First-principles data

| Crystal | Case | Functional | Remark | Isotropic ¹⁷⁷Hf hyperfine coupling a [MHz] | Axial ¹⁷⁷Hf hyperfine coupling b (A∥ = a + 2b) [MHz] |
|---|---|---|---|---|---|
| monoclinic HfO2 | substitutional Sc impurity at the Hf site complexed with Cu in an interstitial position, charge -1, spin 1/2, about C1 symmetry, nucleus: Hf with 7 O at 2.08 to 2.26 Å and 1 Cu at 2.68 Å, 2.68 Å from the atom with the most spin | hybrid DFT (HSE06) | hardly checked against measurements for such a metal; this charge is never the stable one; the orbital term is left out, and may be large; the isotropic part lacks core polarization | -2.99 | 3.70 |